DFT results

formula & symmetry & method & ΔH$_f$ [eV per atom] \\
\hline
Y$_3$RhSi$_3$ & C2/m & r2SCAN & -1.00 \\